Computed values

With DFT (PBE), we obtain for Ta4NbGe3B (P-31m) (no spin) a theoretical band gap of 0.00 eV.
Calculations on K2NbVS4 (Pmma) with HSE06 hybrid DFT yield a theoretical band gap of 1.08 eV.